* pyrochlore bismuth zirconate: r2SCAN meta-GGA mass per unit volume 7.67 g/cm^3, decomposition energy ΔEd (compound minus competing phases) 75 meV/atom, cohesive energy 5.81 eV/atom